compound & symmetry & system & functional & result & measured \\
\hline
KN2(NH2) & Cmme & - & r2SCAN & atomic volume 17.9 Å3/atom & - \\
NdFe2SiC & Cmcm & without spin polarization & PBE & atomic volume 13.9 Å3/atom & - \\
HfZrSiO6 & C2/c & - & PBE & formation energy per atom -3.19 eV per atom & - \\
Chevrel-phase SnMo6S8 & - & - & PBEsol & net magnetization 0.00 μB/atom & - \\
Li7Ni2Rh5B4 & C2/m & - & r2SCAN & net magnetization 0.00 μB/atom & - \\
Fe3RuSi4 & R3 & - & r2SCAN & formation energy per atom -0.35 eV per atom & - \\
Li2AlBO4 & Pmn21 & - & r2SCAN & energy relative to competing phases 56 meV per atom & - \\
LaIr2Al2 & I4/mmm & - & r2SCAN & formation energy per atom -0.93 eV per atom & - \\
brownmillerite-type dicalcium aluminate & - & - & r2SCAN & formation energy per atom -3.31 eV per atom & Ca2Al2O5 (amorphous): formation enthalpy -695 kcal/mol (298 K, glass) \\
TlMn3O6 & C2/m & - & r²SCAN+rVV10 & max. atomic moment 3.15 Bohr magnetons; magnetization 0.00 T; FM stabilisation energy against the most favourable competing order -46 meV per magnetic atom & - \\
Zr3Cu4Ge4 & Immm & - & r2SCAN & atomic volume 15.7 Å3/atom & - \\
CuMn2F6 & Cmc21 & - & r²SCAN+U & atomic volume 11.5 Å3/atom & - \\